Computed values

interstitial H in amorphous InGaZnO4 (cooled at 270 K/ps), 168-atom sample no. 5 by DD-PBE0 (remark: a learned potential made the glass; the activation energy is too high, to judge by measurements; the highest saddle's energy is only estimated) => long-range E$_m$ from the lowest-energy site in the +1 charge state 1.14 eV